Calculated properties

crystal & system & functional & remark & result \\
\hline
near-interface O vacancy in polar-face SiO$_2$/4H-SiC interface model 3 & 1.9 Å into the amorphous SiO2 from interface 1, the Si face, (0001), of 4H-SiC against SiO2, total charge 0, reaction: Si-Si + H2 → Si-H + H-Si & HSE06 & one path at one site in one model; not checked against measurements & energy of the transition state relative to the neutral site alone and H2 in the gas 1.91 eV; energy of the final state relative to the neutral site alone and H2 in the gas -0.73 eV \\
O vacancy in the interfacial region of orthorhombic HfO$_2$(100) on amorphous SiO$_2$ & 1.8 Å into the orthorhombic HfO2 from interface 1, total charge 0, reaction: the O vacancy + H2 → 2 H on its cations & HISS & one path at one site in one model; an end point may not be fully relaxed; more than one step, with one saddle converged; not checked against measurements & energy of the transition state relative to the neutral site alone and H2 in the gas 0.65 eV \\
oxygen vacancy near the a-Al$_2$O$_3$/a-SiO$_2$ interface & 5.2 Å into the amorphous Al2O3 from interface 1, total charge 0, reaction: among the atoms of the O vacancy + H2, a step that breaks Al-O, Al-H, Al-H, Al-O, Al-H and Al-O and forms Al-O, Al-O, Al-O and Al-H & r²SCAN & one path at one site in one model; a more direct path may be much lower; more than one step, with one saddle converged; not checked against measurements & energy of the transition state relative to the neutral site alone and H2 in the gas -0.48 eV \\
a regular Hf-O bond near the interface of HfO2 on GaAs(110) & 1.8 Å into the amorphous HfO2 from interface 1, the upper (110) face of GaAs against HfO2, total charge 0, reaction: Hf-O + H2 → Hf-H + H-O & r2SCAN+rVV10 & one path at one site in one model; not checked against measurements & energy of the transition state relative to the neutral site alone and H2 in the gas 1.39 eV \\